{"formula": "C9H8INO2S", "sg": "P-1", "case": "at a pressure of 1.5 GPa", "xc": "r2SCAN+D3(BJ)", "remark": "without LO-TO splitting", "highest-frequency Γ mode without LO–TO splitting [1/cm]": 3155}
{"formula": "CaAgTeF", "sg": "P4/nmm", "xc": "HSE06", "computed VBM–CBM gap [eV]": 2.16}